Calculated properties

NbO2 [Pa-3] | r2SCAN meta-GGA | N(E) within ~0.4 eV of E_F: 0.777 states/eV per atom
SnZrNb2S8 [P3m1], +1.6% biaxial strain in the (0001) plane | DFT-LDA | N(E) within ~0.4 eV of E_F: 0.370 states/eV per atom